Simulation summary

Calculations on BaMg2Al in Cmcm with r2SCAN meta-GGA yield an imaginary part of the dielectric constant due to interband transitions at 3 eV of 7.7 and an imaginary part of the dielectric constant due to interband transitions at 5 eV of 3.1.

Calculations on WAlSi in Fdd2 with r2SCAN meta-GGA yield an imaginary part of the dielectric constant due to interband transitions at 0.5 eV of 7.4, an imaginary part of the dielectric constant due to interband transitions at 0.75 eV of 5.4, an imaginary part of the dielectric constant due to interband transitions at 1 eV of 4.5, an imaginary part of the dielectric constant due to interband transitions at 1.25 eV of 4.9, an imaginary part of the dielectric constant due to interband transitions at 1.5 eV of 7.8 and an imaginary part of the dielectric constant due to interband transitions at 2 eV of 20.

With r2SCAN meta-GGA, we obtain for SrZn in Pm-3m an imaginary part of the dielectric constant due to interband transitions at 3 eV of 3.4 and an imaginary part of the dielectric constant due to interband transitions at 5 eV of 5.0.

With r2SCAN meta-GGA, we obtain for Au4InGeSb2 in Fmmm an imaginary part of the dielectric constant due to interband transitions at 3 eV of 7.0 and an imaginary part of the dielectric constant due to interband transitions at 5 eV of 3.3.